At the r2SCAN level, a Mg_Ag center in 2H-AgNiO2 (P63/mmc, no. 194) (on 1 of 8 sublattice sites) shows a substitution energy of -2.3 eV. According to r2SCAN+SOC, an Au_Ga center in MAX-phase Ti2GaN (on 1 of 8 sublattice sites) has a substitution energy of 0.3 eV. According to r2SCAN+rVV10, a Pb_Tl center in CaTl2O4 (Cmcm, no. 63) (on 1 of 12 sublattice sites) has a substitution energy of -0.5 eV. At the PBEsol+D3(BJ) level, a Hg_Al center (site 4 of 6) in GaAl6P6Sb (Cm, no. 8) (on 1 of 18 sublattice sites) (remark: doubtful: it includes the strain energy of another functional's geometry) shows a substitution energy of 0.8 eV. At the HSE06 level, a Pb_Sn center in ZnSnBi2 (I-42d, no. 122) (on 1 of 8 sublattice sites) (remark: doubtful: it includes the strain energy of another functional's geometry) shows a substitution energy of 0.3 eV. At the PET-MAD-S 1.6 (machine-learned potential) level, a Ge_Se center in PdSe (P42/m, no. 84) (on 1 of 16 sublattice sites) shows a substitution energy of 0.9 eV. At the r2SCAN+SOC level, a Lu_Mg center (4-fold site) in Mg2SiO4 (Cmc21, no. 36) (on 1 of 12 sublattice sites) shows a substitution energy of 2.0 eV. According to mBEEF, a Ru_V center in A15 V3Pd (on 1 of 24 sublattice sites) (remark: doubtful: it includes the strain energy of another functional's geometry) has a substitution energy of -0.4 eV. At the AM05 level, a Sb_Ta center in Ba2TaRuO6 (Fm-3m, no. 225) (on 1 of 4 sublattice sites) (remark: doubtful: it includes the strain energy of another functional's geometry) shows a substitution energy of 6.3 eV. According to PBEsol, an As_Si center in V6RhSi (Pm-3, no. 200) (on 1 of 4 sublattice sites) has a substitution energy of 0.3 eV. At the r2SCAN level, In substituting for Au in Pt2Au2Cu3 (P-1) (1 in 8) shows a substitution energy of -0.6 eV. According to r2SCAN, a Sc_Zr center in double perovskite MgLa2ZrO6 (on 1 of 4 sublattice sites) has a substitution energy of 2.7 eV. At the HSE06 level, a Bi_Nb center in Ca5NbN4F2 (Amm2, no. 38) (on 1 of 4 sublattice sites) (remark: doubtful: it includes the strain energy of another functional's geometry) shows a substitution energy of 5.5 eV. At the r2SCAN+D3(BJ) level, a Ba_Sr center in Sr2SnO4 (P42/ncm, no. 138) (on 1 of 8 sublattice sites) shows a substitution energy of 0.3 eV. At the r2SCAN+SOC level, a La_Ba center in BaSbAs (P21/m, no. 11) (on 1 of 8 sublattice sites) (remark: doubtful: it includes the strain energy of another functional's geometry) shows a substitution energy of -0.4 eV. At the r2SCAN level, a Sc_Ta center in TaSi2 (P3112, no. 151) (on 1 of 9 sublattice sites) shows a substitution energy of 0.2 eV.